[PBEsol] HfZr5In6 (Immm): bulk elastic modulus = 105 GPa
[HSE06] InBP2 (R3m), (11-20) surface, 7.3 Å film (remark: doubtful: this k-mesh is coarse for a metal): CBM depth below vacuum = 4.03 eV
[r2SCAN] PtPd3Te8 (P-3m1), (10-10) surface, 7.0 Å film: avg. NN distance r_NN = 2.659 Å, extent of the slab's atomic coordinates along the surface normal = 5.527 Å, shortest nearest-neighbor distance = 2.652 Å
[PBEsol] WMoGeSi3 (Cmcm), (010) surface, 11.9 Å film: surface energy = 2.40 J/m^2
[r²SCAN+D3(BJ)] ZnPSeS2 (C2/m), two-dimensional crystal, layer count 1: cleavage energy E_cl = 0.29 J/m^2
[MS-PBEl] TiRuFeAl (F-43m): density of states within about 0.4 eV of the Fermi energy = 0.952 states/eV per atom, spin polarization around the Fermi energy = -46.78 %, maximum local spin moment = 0.827 Bohr magnetons
[SevenNet-l3i5 (machine-learned potential)] Rb4AlIn2GaAs4O2 (P1): E_mix (ref. Rb2InGaAs2O and Rb2AlInAs2O, both Cm) = -0.103 meV/atom
[LDA] Mo2SiGe3 (Cm), (010) surface, 6.5 Å film: work function = 4.84 eV